First-principles data

Crystal  Symmetry  System  Theory  Remark  Result
ordered MgTe0.5Se0.5  R3m  -  an independent-particle absorption spectrum (r2SCAN+rVV10, shifted to HSE06's gap)  -  calculated absorption onset relative to the band gap 0.53 eV; birefringence (λ = 589 nm) 0.010; refractive index n (λ = 589 nm) 2.31
ThNiAl  P-62m  -  r2SCAN  -  D_calc 9.11 g/cc; energy relative to competing phases -56 meV/atom; cohesive energy (E_coh) 5.32 eV per atom; density of states at the Fermi level 0.37 per eV per atom
Zn2GeSiAs4  I-4  -  r2SCAN  -  static k value 14
SnF2  P41212  -  HSE06  -  minimum vertical separation between the two lowest conduction bands near the CBM (HSE06, up to 5 eV) 0.00 eV
InMoO3  P-1  -  r2SCAN+U  -  formation energy from the elements -1.8 eV per atom
Tm4NiHg  F-43m  -  r2SCAN  4f moments left out  magnetization M 0.0 μB per atom
Cu5Sn2Te7  C2  -  r2SCAN  -  shear modulus μ 21 GPa; E-modulus 56 GPa
YRu3B2  P6/mmm  (11-20) surface  r2SCAN  -  surface energy 2.3 J/m²